DFT results

PbSi4O9 in C2 / GW (G₀W₀@PBEsol) / theoretical minimum direct energy gap: 5.160 eV